Simulation summary

## non-crystalline In–Ga–Zn oxide with [In]:[Ga]:[Zn] = 1:4:1, O atom (neighbours Ga at 1.85 Å (which has 5 O), Ga at 1.93 Å (5 O), In at 2.11 Å (5 O)), no defects, quench #7, broadening = 1 eV, energy calibrated to expt. ZnO peak
LAK with a full core hole on r2SCAN geometries results
remark: not checked against measurements; a learned potential made the glass
O K-edge σ<sub>abs</sub> at peak 1 of 2: 1.13 Mb
peak absorption cross section at the oxygen K edge (2nd peak out of 2): 0.93 Mb

## amorphous In-Zn oxide (In:Zn = 1:2), O atom (of a hydroxyl; neighbours In at 2.22 Å (which has 6 O), In at 2.26 Å (6 O), Zn at 2.29 Å (5 O); H at 0.973 Å; 0.97 Å from the defect) at interstitial H (charge +1; as a hydroxyl; nearest metals Zn at 2.3 Å, Zn at 2.5 Å, In at 2.7 Å, In at 2.7 Å and In at 2.7 Å), 1 eV broadening, energy scale calibrated to ZnO's measured peak
LAK with a full core hole on r2SCAN geometries results
remark: not checked against measurements; a learned potential made the glass
O K-edge σ<sub>abs</sub> at peak 1 of 2: 1.42 Mb
peak absorption cross section at the oxygen K edge (2nd peak out of 2): 0.79 Mb

## In-Ga-O in the amorphous phase (In:Ga at. ratio 1:2), O atom (neighbours Ga at 1.86 Å (which has 4 O), Ga at 1.95 Å (5 O), In at 2.13 Å (6 O)), no defects, quench #3, broadening = 1 eV, energy calibrated to expt. ZnO peak
r2SCAN with half a core hole results
remark: not checked against measurements; a learned potential made the glass
O K-edge σ<sub>abs</sub> at peak 1 of 4: 1.02 Mb
peak absorption cross section at the oxygen K edge (2nd peak out of 4): 0.74 Mb
maximum cross-section of the 3rd of 4 peaks in the O K-edge absorption spectrum: 0.95 Mb
cross section at the 4th of 4 maxima in the O K-edge XANES: 0.55 Mb

## Ga<sub>2</sub>O<sub>3</sub> in the amorphous phase, mean spectrum of 64 random O atoms, without defects, with a broadening of 1 eV, energy calibration based on the measured peak position of ZnO
LAK with a full core hole on r2SCAN geometries results
remark: not checked against measurements; a learned potential made the glass
cross-section at the top of the only O K-edge NEXAFS peak: 1.07 Mb

## In-Ga-O in the amorphous phase (In:Ga at. ratio 2:1), O atom (neighbours In at 2.08 Å (which has 5 O), In at 2.09 Å (5 O), In at 2.24 Å (6 O); 2.63 Å from the defect) at an O vacancy (charge +2; the missing O was bonded to 2 In and 1 Ga; nearest metals Ga at 2.1 Å, In at 2.3 Å, In at 2.4 Å, In at 3.4 Å and In at 3.6 Å), 1 eV line broadening, absolute energy scale set by the measured peak of ZnO
LAK with a full core hole on r2SCAN geometries results
remark: not checked against measurements; a learned potential made the glass
O K-edge σ<sub>abs</sub> at peak 1 of 4: 0.89 Mb
peak absorption cross section at the oxygen K edge (2nd peak out of 4): 0.66 Mb
maximum cross-section of the 3rd of 4 peaks in the O K-edge absorption spectrum: 0.35 Mb
cross section at the 4th of 4 maxima in the O K-edge XANES: 0.38 Mb

## Ga-Zn-O in the amorphous phase (Ga:Zn at. ratio 1:1), O atom (of a hydroxyl; neighbours Zn at 1.94 Å (which has 4 O), Zn at 2.08 Å (4 O), Zn at 2.20 Å (4 O); H at 0.968 Å; 0.97 Å from the defect) at interstitial H (charge +1; as a hydroxyl; nearest metals Zn at 2.3 Å, Zn at 2.4 Å, Zn at 2.4 Å, Zn at 2.6 Å and Ga at 3.6 Å), 1 eV line broadening, absolute energy scale set by the measured peak of ZnO
r2SCAN with half a core hole results
remark: not checked against measurements; a learned potential made the glass
O K-edge σ<sub>abs</sub> at peak 1 of 2: 1.75 Mb
peak absorption cross section at the oxygen K edge (2nd peak out of 2): 0.77 Mb

## low-density a-InGaZnO<sub>4</sub> (ρ = 5.53 g/cm³), O atom (neighbours Zn at 1.87 Å (which has 3 O), Zn at 1.90 Å (4 O), In at 2.07 Å (4 O)), no defects, quench #8, broadening = 1 eV, energy calibrated to expt. ZnO peak
r2SCAN with half a core hole results
remark: not checked against measurements; a learned potential made the glass
O K-edge σ<sub>abs</sub> at peak 1 of 3: 0.98 Mb
peak absorption cross section at the oxygen K edge (2nd peak out of 3): 0.61 Mb
maximum cross-section of the 3rd of 3 peaks in the O K-edge absorption spectrum: 0.60 Mb

## Ga-Zn-O in the amorphous phase (Ga:Zn at. ratio 1:2), O atom (neighbours Ga at 1.89 Å (which has 4 O), Ga at 1.90 Å (4 O), Zn at 2.07 Å (4 O)), no defects, quench #7, broadening = 1 eV, energy calibrated to expt. ZnO peak
r2SCAN with half a core hole results
remark: not checked against measurements; a learned potential made the glass
O K-edge σ<sub>abs</sub> at peak 1 of 4: 1.11 Mb
peak absorption cross section at the oxygen K edge (2nd peak out of 4): 1.37 Mb
maximum cross-section of the 3rd of 4 peaks in the O K-edge absorption spectrum: 0.85 Mb
cross section at the 4th of 4 maxima in the O K-edge XANES: 0.50 Mb

## non-crystalline In–Ga–Zn oxide with [In]:[Ga]:[Zn] = 3:2:1, O atom (of a hydroxyl; neighbours In at 2.20 Å (which has 6 O), In at 2.21 Å (5 O); H at 1.002 Å; 1.0 Å from the defect) at interstitial H (charge +1; as a hydroxyl; nearest metals In at 2.4 Å, In at 2.6 Å, Ga at 3.0 Å, In at 3.1 Å and In at 3.3 Å), 1 eV line broadening, absolute energy scale set by the measured peak of ZnO
r2SCAN with a full core hole results
remark: not checked against measurements; a learned potential made the glass
O K-edge σ<sub>abs</sub> at peak 1 of 3: 0.90 Mb
peak absorption cross section at the oxygen K edge (2nd peak out of 3): 0.87 Mb
maximum cross-section of the 3rd of 3 peaks in the O K-edge absorption spectrum: 1.28 Mb

## non-crystalline In–Ga–Zn oxide with [In]:[Ga]:[Zn] = 1:3:2, O atom (neighbours Zn at 1.89 Å (which has 3 O), Zn at 1.96 Å (4 O), Zn at 2.00 Å (4 O), Zn at 2.10 Å (4 O); 2.46 Å from the defect) at an O vacancy (charge +2; the missing O was bonded to 1 In, 1 Ga and 2 Zn; nearest metals Ga at 1.9 Å, Zn at 2.3 Å, Zn at 2.3 Å, In at 2.8 Å and Zn at 3.4 Å), 1 eV line broadening, absolute energy scale set by the measured peak of ZnO
LAK with a full core hole on r2SCAN geometries results
remark: not checked against measurements; a learned potential made the glass
O K-edge σ<sub>abs</sub> at peak 1 of 3: 0.93 Mb
peak absorption cross section at the oxygen K edge (2nd peak out of 3): 0.95 Mb
maximum cross-section of the 3rd of 3 peaks in the O K-edge absorption spectrum: 0.40 Mb

## amorphous In-Ga-Zn oxide (In:Ga:Zn = 1:1:4), O atom (neighbours Zn at 1.96 Å (which has 4 O), Zn at 2.04 Å (4 O), Zn at 2.05 Å (4 O), In at 2.14 Å (5 O); 2.43 Å from the defect) at an O vacancy (charge +2; the missing O was bonded to 1 In and 3 Zn; nearest metals Zn at 1.8 Å, Zn at 2.0 Å, Zn at 2.2 Å, In at 2.4 Å and Ga at 3.5 Å), 1 eV broadening, energy scale calibrated to ZnO's measured peak
r2SCAN with a full core hole results
remark: not checked against measurements; a learned potential made the glass
O K-edge σ<sub>abs</sub> at peak 1 of 2: 1.27 Mb
peak absorption cross section at the oxygen K edge (2nd peak out of 2): 0.58 Mb

## non-crystalline In–Ga–Zn oxide with [In]:[Ga]:[Zn] = 10:1:1, O atom (neighbours Zn at 1.91 Å (which has 4 O), In at 2.13 Å (6 O), In at 2.21 Å (5 O), In at 2.50 Å (6 O)), no defects, quench #7, broadening = 1 eV, energy calibrated to expt. ZnO peak
r2SCAN with a full core hole results
remark: not checked against measurements; a learned potential made the glass
O K-edge σ<sub>abs</sub> at peak 1 of 2: 0.87 Mb
peak absorption cross section at the oxygen K edge (2nd peak out of 2): 0.75 Mb

## Ga-Zn-O in the amorphous phase (Ga:Zn at. ratio 2:1), O atom (neighbours Ga at 1.88 Å (which has 4 O), Ga at 1.90 Å (4 O), Ga at 1.94 Å (4 O)), no defects, quench #6, broadening = 1 eV, energy calibrated to expt. ZnO peak
LAK with a full core hole on r2SCAN geometries results
remark: not checked against measurements; a learned potential made the glass
cross-section at the top of the only O K-edge NEXAFS peak: 1.40 Mb

## non-crystalline In–Ga–Zn oxide with [In]:[Ga]:[Zn] = 3:1:2, O atom (neighbours Ga at 1.89 Å (which has 4 O), Zn at 2.06 Å (6 O), Ga at 2.12 Å (5 O), In at 2.14 Å (5 O)), no defects, quench #6, broadening = 1 eV, energy calibrated to expt. ZnO peak
r2SCAN with half a core hole results
remark: not checked against measurements; a learned potential made the glass
O K-edge σ<sub>abs</sub> at peak 1 of 4: 1.08 Mb
peak absorption cross section at the oxygen K edge (2nd peak out of 4): 0.98 Mb
maximum cross-section of the 3rd of 4 peaks in the O K-edge absorption spectrum: 1.15 Mb
cross section at the 4th of 4 maxima in the O K-edge XANES: 0.46 Mb

## non-crystalline In–Ga–Zn oxide with [In]:[Ga]:[Zn] = 2:1:1, O atom (neighbours Zn at 1.95 Å (which has 4 O), In at 2.16 Å (6 O), In at 2.18 Å (6 O), In at 2.24 Å (5 O)), no defects, quench #6, broadening = 1 eV, energy calibrated to expt. ZnO peak
r2SCAN with a full core hole results
remark: not checked against measurements; a learned potential made the glass
O K-edge σ<sub>abs</sub> at peak 1 of 4: 0.92 Mb
peak absorption cross section at the oxygen K edge (2nd peak out of 4): 0.84 Mb
maximum cross-section of the 3rd of 4 peaks in the O K-edge absorption spectrum: 0.69 Mb
cross section at the 4th of 4 maxima in the O K-edge XANES: 0.35 Mb

## In-Ga-O in the amorphous phase (In:Ga at. ratio 1:5), O atom (neighbours Ga at 1.91 Å (which has 5 O), Ga at 1.93 Å (5 O), Ga at 1.94 Å (5 O)), no defects, quench #8, broadening = 1 eV, energy calibrated to expt. ZnO peak
LAK with a full core hole on r2SCAN geometries results
remark: not checked against measurements; a learned potential made the glass
O K-edge σ<sub>abs</sub> at peak 1 of 5: 0.85 Mb
peak absorption cross section at the oxygen K edge (2nd peak out of 5): 0.78 Mb
maximum cross-section of the 3rd of 5 peaks in the O K-edge absorption spectrum: 0.96 Mb
cross section at the 4th of 5 maxima in the O K-edge XANES: 0.44 Mb
cross section at the 5th of 5 maxima in the O K-edge XANES: 0.47 Mb

## In-Zn-O in the amorphous phase (In:Zn at. ratio 1:5), O atom (neighbours Zn at 1.92 Å (which has 4 O), Zn at 1.94 Å (4 O), Zn at 2.04 Å (4 O), Zn at 2.11 Å (5 O)), no defects, quench #5, broadening = 1 eV, energy calibrated to expt. ZnO peak
r2SCAN with a full core hole results
remark: not checked against measurements; a learned potential made the glass
O K-edge σ<sub>abs</sub> at peak 1 of 2: 1.06 Mb
peak absorption cross section at the oxygen K edge (2nd peak out of 2): 0.45 Mb

## amorphous In2O3, O atom (neighbours In at 2.05 Å (which has 4 O), In at 2.09 Å (5 O), In at 2.10 Å (6 O); 2.91 Å from the defect) at an O vacancy (charge 0; the missing O was bonded to 4 In; nearest metals In at 1.9 Å, In at 2.1 Å, In at 2.3 Å, In at 2.8 Å and In at 3.9 Å), 1 eV broadening, energy scale calibrated to ZnO's measured peak
r2SCAN with a full core hole results
remark: not checked against measurements; a learned potential made the glass; the structure isn't a minimum in HSE06; it may ionize in a larger cell
O K-edge σ<sub>abs</sub> at peak 1 of 2: 0.85 Mb
peak absorption cross section at the oxygen K edge (2nd peak out of 2): 0.70 Mb

## non-crystalline In–Ga–Zn oxide with [In]:[Ga]:[Zn] = 2:1:2, O atom (neighbours Ga at 1.88 Å (which has 4 O), In at 2.06 Å (4 O), In at 2.23 Å (6 O); 1.68 Å from the defect) at an O vacancy (charge +2; the missing O was bonded to 1 In, 1 Ga and 1 Zn; nearest metals Ga at 1.9 Å, Zn at 2.0 Å, In at 2.6 Å, Ga at 3.3 Å and Ga at 3.3 Å), 1 eV line broadening, absolute energy scale set by the measured peak of ZnO
LAK with a full core hole on r2SCAN geometries results
remark: not checked against measurements; a learned potential made the glass; includes a lasting rearrangement of the glass
O K-edge σ<sub>abs</sub> at peak 1 of 2: 1.00 Mb
peak absorption cross section at the oxygen K edge (2nd peak out of 2): 0.59 Mb

## non-crystalline In–Ga–Zn oxide with [In]:[Ga]:[Zn] = 1:2:1, O atom (neighbours Zn at 1.94 Å (which has 4 O), Ga at 1.99 Å (4 O), In at 2.10 Å (4 O), Zn at 2.11 Å (5 O); 2.41 Å from the defect) at an O vacancy (charge +2; the missing O was bonded to 1 In, 1 Ga and 1 Zn; nearest metals Zn at 2.5 Å, In at 2.8 Å, Ga at 2.9 Å, Ga at 3.2 Å and Zn at 3.3 Å), 1 eV line broadening, absolute energy scale set by the measured peak of ZnO
r2SCAN with half a core hole results
remark: not checked against measurements; a learned potential made the glass
O K-edge σ<sub>abs</sub> at peak 1 of 2: 1.72 Mb
peak absorption cross section at the oxygen K edge (2nd peak out of 2): 0.73 Mb

## non-crystalline In–Ga–Zn oxide with [In]:[Ga]:[Zn] = 3:1:1, O atom (of a hydroxyl; neighbours In at 2.10 Å (which has 6 O), In at 2.11 Å (5 O), In at 2.25 Å (6 O); H at 0.991 Å; 0.99 Å from the defect) at interstitial H (charge +1; as a hydroxyl; nearest metals In at 2.3 Å, In at 2.6 Å, In at 2.7 Å, In at 2.9 Å and In at 3.3 Å), 1 eV line broadening, absolute energy scale set by the measured peak of ZnO
r2SCAN with a full core hole results
remark: not checked against measurements; a learned potential made the glass; includes a lasting rearrangement of the glass
O K-edge σ<sub>abs</sub> at peak 1 of 4: 1.05 Mb
peak absorption cross section at the oxygen K edge (2nd peak out of 4): 0.91 Mb
maximum cross-section of the 3rd of 4 peaks in the O K-edge absorption spectrum: 0.95 Mb
cross section at the 4th of 4 maxima in the O K-edge XANES: 0.64 Mb

## Ga-Zn-O in the amorphous phase (Ga:Zn at. ratio 1:5), O atom (neighbours Zn at 1.87 Å (which has 4 O), Zn at 2.00 Å (4 O), Zn at 2.04 Å (4 O), Zn at 2.05 Å (4 O)), no defects, quench #7, broadening = 1 eV, energy calibrated to expt. ZnO peak
r2SCAN with a full core hole results
remark: not checked against measurements; a learned potential made the glass
O K-edge σ<sub>abs</sub> at peak 1 of 4: 0.94 Mb
peak absorption cross section at the oxygen K edge (2nd peak out of 4): 0.79 Mb
maximum cross-section of the 3rd of 4 peaks in the O K-edge absorption spectrum: 0.61 Mb
cross section at the 4th of 4 maxima in the O K-edge XANES: 0.66 Mb

## non-crystalline In–Ga–Zn oxide with [In]:[Ga]:[Zn] = 1:1:2, O atom (neighbours Zn at 1.88 Å (which has 4 O), Zn at 1.98 Å (4 O), Zn at 2.01 Å (4 O), In at 2.27 Å (5 O)), no defects, quench #7, broadening = 1 eV, energy calibrated to expt. ZnO peak
LAK with a full core hole on r2SCAN geometries results
remark: not checked against measurements; a learned potential made the glass
O K-edge σ<sub>abs</sub> at peak 1 of 5: 0.94 Mb
peak absorption cross section at the oxygen K edge (2nd peak out of 5): 0.79 Mb
maximum cross-section of the 3rd of 5 peaks in the O K-edge absorption spectrum: 0.52 Mb
cross section at the 4th of 5 maxima in the O K-edge XANES: 0.58 Mb
cross section at the 5th of 5 maxima in the O K-edge XANES: 0.45 Mb

## amorphous Ga-Zn oxide (Ga:Zn = 5:1), mean spectrum of 8 random O atoms, defect-free, quenched sample 8, 1 eV broadening, energy scale calibrated to ZnO's measured peak
r2SCAN with half a core hole results
remark: not checked against measurements; a learned potential made the glass
cross-section at the top of the only O K-edge NEXAFS peak: 1.07 Mb

## In-Zn-O in the amorphous phase (In:Zn at. ratio 1:1), O atom (neighbours In at 2.08 Å (which has 5 O), In at 2.12 Å (6 O), In at 2.12 Å (6 O)), no defects, quench #5, broadening = 1 eV, energy calibrated to expt. ZnO peak
LAK with a full core hole on r2SCAN geometries results
remark: not checked against measurements; a learned potential made the glass
O K-edge σ<sub>abs</sub> at peak 1 of 2: 1.12 Mb
peak absorption cross section at the oxygen K edge (2nd peak out of 2): 0.91 Mb

## amorphous In-Ga oxide (In:Ga = 3:1), O atom (neighbours Ga at 1.85 Å (which has 4 O), In at 2.16 Å (5 O), In at 2.24 Å (3 O); 3.08 Å from the defect) at an O vacancy (charge 0; the missing O was bonded to 3 In; nearest metals In at 1.6 Å, In at 2.2 Å, In at 2.6 Å, In at 2.8 Å and Ga at 3.0 Å), 1 eV broadening, energy scale calibrated to ZnO's measured peak
r2SCAN with half a core hole results
remark: not checked against measurements; a learned potential made the glass
O K-edge σ<sub>abs</sub> at peak 1 of 3: 1.07 Mb
peak absorption cross section at the oxygen K edge (2nd peak out of 3): 1.19 Mb
maximum cross-section of the 3rd of 3 peaks in the O K-edge absorption spectrum: 0.50 Mb

## non-crystalline In–Ga–Zn oxide with [In]:[Ga]:[Zn] = 2:1:3, O atom (of a hydroxyl; neighbours Zn at 1.98 Å (which has 4 O), In at 2.17 Å (6 O), Zn at 2.19 Å (5 O); H at 1.013 Å; 1.01 Å from the defect) at interstitial H (charge +1; as a hydroxyl; nearest metals Zn at 2.4 Å, Zn at 2.5 Å, In at 2.5 Å, Ga at 2.7 Å and In at 2.7 Å), 1 eV line broadening, absolute energy scale set by the measured peak of ZnO
LAK with a full core hole on r2SCAN geometries results
remark: not checked against measurements; a learned potential made the glass; includes a lasting rearrangement of the glass
O K-edge σ<sub>abs</sub> at peak 1 of 3: 0.78 Mb
peak absorption cross section at the oxygen K edge (2nd peak out of 3): 0.93 Mb
maximum cross-section of the 3rd of 3 peaks in the O K-edge absorption spectrum: 1.13 Mb

## In-Zn-O in the amorphous phase (In:Zn at. ratio 5:1), mean spectrum of 8 random O atoms, no defects, quench #5, broadening = 1 eV, energy calibrated to expt. ZnO peak
r2SCAN with half a core hole results
remark: not checked against measurements; a learned potential made the glass
O K-edge σ<sub>abs</sub> at peak 1 of 2: 1.05 Mb
peak absorption cross section at the oxygen K edge (2nd peak out of 2): 0.77 Mb

## In-Zn-O in the amorphous phase (In:Zn at. ratio 2:1), O atom (neighbours Zn at 2.02 Å (which has 4 O), In at 2.10 Å (5 O), In at 2.14 Å (4 O), In at 2.19 Å (6 O)), no defects, quench #6, broadening = 1 eV, energy calibrated to expt. ZnO peak
r2SCAN with a full core hole results
remark: not checked against measurements; a learned potential made the glass
O K-edge σ<sub>abs</sub> at peak 1 of 3: 1.02 Mb
peak absorption cross section at the oxygen K edge (2nd peak out of 3): 0.92 Mb
maximum cross-section of the 3rd of 3 peaks in the O K-edge absorption spectrum: 0.92 Mb

## non-crystalline In–Ga–Zn oxide with [In]:[Ga]:[Zn] = 2:3:1, O atom (neighbours Ga at 1.88 Å (which has 4 O), Zn at 2.09 Å (4 O), In at 2.21 Å (5 O), Ga at 2.23 Å (5 O); 2.1 Å from the defect) at an O vacancy (charge +2; the missing O was bonded to 1 In and 2 Ga; nearest metals In at 2.0 Å, Ga at 2.3 Å, Ga at 2.5 Å, Ga at 3.5 Å and Ga at 3.7 Å), 1 eV line broadening, absolute energy scale set by the measured peak of ZnO
r2SCAN with half a core hole results
remark: not checked against measurements; a learned potential made the glass; includes a lasting rearrangement of the glass
O K-edge σ<sub>abs</sub> at peak 1 of 2: 1.81 Mb
peak absorption cross section at the oxygen K edge (2nd peak out of 2): 0.61 Mb